Simulation summary

According to HSE06, MoPb3O8 (space group Immm) (remark: doubtful: it includes the strain energy of another functional's geometry) has a mixing energy relative to PbO2 and MoO2 in the P42/mnm structure of -17.44 meV/atom.

According to r²SCAN, MoPbO4 (space group I41md) (remark: doubtful: the cell and its end members may not have kept one structure) has a mixing energy relative to PbO2 and MoO2 in the P42/mnm structure of -180.6 meV/atom.